DFT results

vdW-DF-cx+U run on MgZnSe2 (R3m) finished: calculated direct band gap = 1.785 eV
r2SCAN+rVV10 run on rhombohedral indium monoselenide, two-dimensional (2D) nanosheet, thickness of 2 layers finished: ionisation energy = 5.9 eV
GGA-PBEsol run on CoNiSi4(101) slab (P4/mmm, no. 123), 12.3-Å-thick slab finished: calculated bandgap = 0.0 eV
GGA-PBE run on Cd5S3Te2(100) slab (I-4m2, no. 119), 4.4-Å-thick slab finished: calculated direct band gap = 1.386 eV